Simulation summary

r2SCAN with spin–orbit coupling + Boltzmann transport run on tetragonal LaPd2Si2 (space group I4/mmm, tetragonal) (remark: the same calculation in r2SCAN missed its lab check) finished: electrical resistivity due to phonon scattering at 373 K, current along a = 33.1 μΩ cm, electron-phonon resistivity at 373 K along [001] = 14.0 μΩ cm, direction-averaged phonon-limited resistivity at 373 K = 22.8 μΩ cm
RPBE on r2SCAN geometries run on cubic HfN (space group Fm-3m, cubic), slip by 1/2[1-10] on (110), under 3% compressive strain along the plane's normal, counting the work against that constant stress (remark: not checked against measurements) finished: unstable stacking fault energy γ_usf with relaxation only normal to the slip plane = 1794 mJ/m²
transition-state theory on optB88-vdW//r2SCAN+rVV10 run on bare Co(0001), reaction Hf(NMe2)4 → C8H23HfN4* + H* (by C-H scission; Hf(NMe2)4 = tetrakis(dimethylamido)hafnium) at a full inhibitor layer of acetic acid (bound by AcOH → C2H3O2* + ½ H2; 6.8 per nm²), 1.47 nm² cell, gas at 10 Pa (remark: not checked against measurements; a product has no bond to the surface, and might desorb; assumes that the H is carried off; the inhibitors move aside, over an unknown barrier; with estimated vibrations) finished: log₁₀ of the net reaction rate per surface site (s⁻¹) at 150 °C, side reactions ignored = -19.0, log₁₀ of the net reaction rate per surface site (s⁻¹) at 250 °C, side reactions ignored = -16.4, log₁₀ of the net reaction rate per surface site (s⁻¹) at 350 °C, side reactions ignored = -14.6
HSEsol run on rutile SnO2 (space group P42/mnm, tetragonal), silicon incorporated on the tin sublattice, in its lowest form at each charge (remark: not checked against measurements) finished: (+/0) thermodynamic transition level above the valence band edge = 0.37 eV, pressure coefficient of the (+1/0) transition level relative to the valence band maximum = -11 meV/GPa, pressure coefficient of EC − ε(+1/0) = 65 meV/GPa
RPBE run on Si substituting for Ti at the metastable form of the coincidence interface of C54 TiSi2(001) with N-terminated TiN(111), one antisite atom per 1.38 nm², matched at 7:19 surface cells, rotated by 4.2°, TiN strained by -3.1% and -3.6%, with a the shortest axis and c the longest (remark: the same calculation in r2SCAN missed its lab check; an idealized interface, with no sites tried inside the TiN; the clean interface may be only metastable; the fracture surfaces are metastable; the host has moments that may be an artifact; the conductor would break within itself first) finished: antisite-induced change in W_sep per atom, Rice–Wang thermodynamic model, antisite on the TiN fracture surface (negative if embrittling) = -3.90 eV
optB88-vdW//rev-vdW-DF2 run on CH3C(C)CH* → CH3CC* + CH* on Mo(110) (remark: not checked against measurements) finished: reaction energy with each species adsorbed separately = -0.84 eV
transition-state theory on r2SCAN+rVV10 run on OCH3-functionalized α-cristobalite SiO2(101) (4.9 groups nm⁻²), aniline adsorbed, 1.63 nm² cell, gas at 10 Pa (remark: not checked against measurements) finished: log10 θeq of the intact molecule at 250 °C, neglecting reactions = -7.5
LAK on r2SCAN geometries run on amorphous phase of In-Ga-Zn-O with 1:3:2 cation stoichiometry, In atom (bonded to 5 O; 3.86 Å from the defect) at an O vacancy holding two H (charge +2; as one H on metal and a hydroxyl; the missing O was bonded to 2 Ga and 1 Zn; nearest metals Ga at 1.7 Å, Zn at 1.9 Å, Ga at 2.5 Å, Ga at 3.1 Å and In at 3.5 Å) (remark: such values missed their lab check, which had only other elements; a learned potential made the glass) finished: C_Q(¹¹⁵In) = 385 MHz
RPBE run on trigonal Pt2Al3 (space group P-3m1, trigonal), platinum vacancy defect (remark: the same calculation in r2SCAN missed its lab check on diffusion in compounds) finished: effective E_f of the defect in stoichiometric material at 300 °C = 1.40 eV
HISS run on interstitial oxygen in amorphous indium zinc oxide (In:Zn = 1:1), at a site where it rests at charge 0 as a peroxide ion, with O bonded to Zn at 2.04 Å, In at 2.21 Å, Zn at 2.27 Å, and O bonded to Zn at 2.07 Å, In at 2.17 Å, Zn at 2.28 Å (remark: a learned potential made the glass; not checked against measurements, and a related check on crystals missed; a single hole may be bound too weakly; one site in one model) finished: U_eff = -0.30 eV
transition-state theory on optB88-vdW//r2SCAN+rVV10 run on amorphous Si3N4 with surface densities of 4.3 NH2 and 4.3 NH per nm², reaction [C5H7O2]* + HfCp2Me2 → Me* + [C5H7O2]Hf(C5H5)2Me (HfCp2Me2 = bis(cyclopentadienyl)dimethylhafnium) at a full inhibitor layer of acetylacetone (enol) (bound by Hacac + NH2* → C5H7O2* + NH3; 3.4 per nm²), less one molecule per cell,, 1.16 nm² cell, gas at 10 Pa (remark: not checked against measurements; from a constrained structure, not a true saddle; its edge-sharing tetrahedra may be unusually reactive; one patch of a glass that a learned potential made; the slab has a lower form; with estimated vibrations) finished: decadic logarithm of the rate coefficient in s⁻¹ for reaction out of the adsorbed state at 250 °C = -30.8
DD-PBE0 run on interstitial oxygen in amorphous InGaZnO4, at a site where it rests at charge 0 as a peroxide ion, with O bonded to In at 2.22 Å, and O bonded to Ga at 1.92 Å, Ga at 2.08 Å, In at 2.39 Å, Fermi level at the conduction band minimum, against ½O2 (remark: a learned potential made the glass; not checked against measurements, and a related check on crystals missed; a single hole may be bound too weakly; one site in one model; includes a lasting rearrangement of the glass) finished: ΔEf (charge -1) = -0.15 eV
r2SCAN with HSE06 band edges run on t-ZrO2, lithium interstitial, in the growth that favours it most, with chemical potentials relative to the elements of -0.64 eV for Li (remark: a lower state may be missing; not checked against measurements) finished: defect formation energy of the +1 charge state for EF at the valence band edge = -3.14 eV, formation energy with the Fermi level at midgap = -0.28 eV
RPBE//rev-vdW-DF2 run on surface step SiH3OC(CH3)(CHC(CH3)(O))* → SiH2OC(CH3)(CHC(CH3)(O))* + H* on the Ni/Si-terminated NiSi(111) surface (remark: not checked against measurements; a lower, chelated state may have been missed) finished: reaction energy with each species adsorbed separately = -0.96 eV
PBEsol on r2SCAN geometries run on cubic Rh (space group Fm-3m, cubic), P on Rh's site at the coherent twin boundary on (111) (remark: not checked against measurements; a lower structure may be missing) finished: segregation energy at the site closest to the fault plane (negative = bound) = -0.078 eV, E_seg at the most stable site near the fault, negative for binding = -0.049 eV
HSE06 on r2SCAN geometries run on amorphous phase of In-Ga-Zn-O with 1:1:2 cation stoichiometry, O atom (bonded to 2 In and 1 Ga; 3.72 Å from the defect) at interstitial H (charge +1; as a hydroxyl; nearest metals Ga at 2.4 Å, Zn at 2.5 Å, Zn at 2.6 Å, Zn at 2.8 Å and Ga at 2.9 Å) (remark: such values missed their lab check; a learned potential made the glass; the sign means little, as η is near 1) finished: ¹⁷O quadrupolar coupling constant C_Q = 4.27 MHz